Sc4AlInN6 (space group Cmmm) by PET-OMat-S+D3(BJ) (machine-learned potential) (remark: doubtful: the cell and its end members may not have kept one structure) -> Sc2InN3–Sc2AlN3 mixing energy (I4/mmm endmembers as reference) 20.47 meV atom⁻¹